Calculated properties

monoclinic HfO2 in P21/c, interstitial N, net spin 0 μB at charge -1 and 1 μB at charge -2 | hybrid DFT (HSE06) (remark: one charge is never the lowest (negative U); the carrier changes its orbital on the way; one vibration describes it poorly; from an extrapolated curve; such barriers missed their lab check, and real ones can be far lower) | classical capture barrier from the configuration-coordinate curves (electron capture at charge -1) 0.45 eV | Marcus capture barrier (electron capture at charge -1) 0.33 eV